ωB97X-D3(BJ) run on transition state of the gas-phase abstraction CuI + SiH3 → Cu + SiH3I, S = 1/2 pathway finished: breaking Cu–I bond length = 2.56 Å, Mayer bond order (MBO) of the Cu–I bond being broken = 0.53, Si-I distance (forming bond) = 2.64 Å, Mayer's bond order for the nascent silicon-iodine bond = 0.72
ωB97X-D3(BJ) run on entrance-channel complex of the gas-phase CuI + CH₃OH → Cu(CH₃O) + HI protolysis, 2S+1 = 1 finished: copper–iodine distance for the bond that the reaction cleaves = 2.37 Å, Mayer bond index of the Cu-I bond that the reaction cleaves = 1.03, hydrogen–oxygen distance for the bond that the reaction cleaves = 0.96 Å, Mayer bond index of the H-O bond that the reaction cleaves = 0.95, d(Cu–O) for the bond formed by the reaction = 1.98 Å, MBO of the Cu–O bond that forms in the reaction = 0.34
ωB97X-D3(BJ) run on the gas-phase ligand exchange CuI + AlH3 → CuH + AlH2I finished: r(Cu–I) of the reacting bond in the first reactant = 2.37 Å, MBO of the reacting Cu–I bond in reactant 1 = 1.04, Hirshfeld charge of Cu in the first reactant = 0.36 e, Al–H interatomic distance for the bond undergoing reaction in the second reactant = 1.59 Å, MBO(Al–H) for the reacting bond in the second reactant = 0.95, Al Hirshfeld charge (reactant 2) = 0.49 e
ωB97X-D3(BJ) run on protolytic elimination of HCl from CuCl + HI to form CuI in the gas phase finished: distance between the newly bonded Cu and I atoms in the first product = 2.37 Å, Mayer bond order (MBO) of the newly formed Cu–I bond in the first product = 1.04, Cu Hirshfeld charge (first product) = 0.36 e, length of the newly formed H–Cl bond in the second product = 1.28 Å, MBO of the newly formed H–Cl bond in product 2 = 0.99